Q: What does r²SCAN with HSE06 band edges give for a Ga-on-Al antisite in monoclinic Al2 Ga1 N3 (space group Cm) (2a site (0.39, 0, 0.28), most favorable growth conditions for the defect)?
A: The defect formation energy at mid-gap is 0.05 eV.

Q: What does r²SCAN+rVV10 with HSE06 band edges give for a H interstitial in rhombohedral ordered Ga<sub>0.8</sub>Al<sub>0.2</sub>Sb (space group R3m) (growth conditions most conducive to defect formation)?
A: The defect formation energy at mid-gap is 1.70 eV.

Q: What does r²SCAN+rVV10 with HSE06 band edges give for the Ca vacancy in rhombohedral As1 Ca8 I4 P3 (space group R-3m) (Wyckoff 6c, x = 0, y = 0, z = 0.27, in the chemical potential limit that most favors the defect)?
A: The defect formation energy at mid-gap is 2.24 eV.

Task: estimate the r²SCAN with HSE06 band edges result for a Rh-on-Na antisite in O3-NaRhO<sub>2</sub> (growth conditions most conducive to defect formation) (remark: further charges may be stable).
Answer: defect formation energy at mid-gap 2.35 eV

Task: estimate the r²SCAN with HSE06 band edges result for interstitial S in orthorhombic Ge1 In2 S4 (space group Pnma) (growth conditions most conducive to defect formation) (remark: further charges may be stable).
Answer: defect formation energy at mid-gap 1.69 eV

Task: estimate the r²SCAN with HSE06 band edges result for Nd vacancy in Nd(IO3)3 (space group P21/c) (in equilibrium with the phases into which the crystal would decompose) (remark: further charges may be stable).
Answer: defect formation energy at mid-gap 2.85 eV

Task: estimate the r²SCAN+rVV10 with HSE06 band edges result for interstitial Na in cubic Na1 Pr1 Te2 (space group Fd-3m) (growth conditions most conducive to defect formation).
Answer: defect formation energy at mid-gap -0.14 eV

Task: estimate the r²SCAN with HSE06 band edges result for the Dy vacancy in orthorhombic Dy2 O1 S2 (space group Pnma) (Wyckoff 4c, x = 0.16, y = 0.25, z = 0.76, in the chemical potential limit that most favors the defect) (remark: further charges may be stable).
Answer: defect formation energy at mid-gap 2.14 eV

Task: estimate the r²SCAN with HSE06 band edges result for Li on Mg's site in MgZn2(AsO4)2 (space group P21/c) (in the growth that favours it most) (remark: further charges may be stable).
Answer: defect formation energy at mid-gap 1.38 eV

Q: What does r²SCAN with HSE06 band edges give for a H interstitial in triclinic O12 Sc2 Se4 Sr1 (space group P-1) (growth conditions most conducive to defect formation)?
A: The defect formation energy at mid-gap is 1.18 eV.

Q: What does r²SCAN+rVV10 with HSE06 band edges give for Ac vacancy in AcCl3 (space group P63/m) (in the growth that favours it most) (remark: further charges may be stable)?
A: The defect formation energy at mid-gap is 1.69 eV.

Task: estimate the r²SCAN with HSE06 band edges result for substitutional Cl on the O site in orthorhombic Al1 Ga1 O3 (space group Pna2<sub>1</sub>) (4a site (0.03, 0.34, 0.06), most favorable growth conditions for the defect) (remark: further charges may be stable).
Answer: defect formation energy at mid-gap 1.72 eV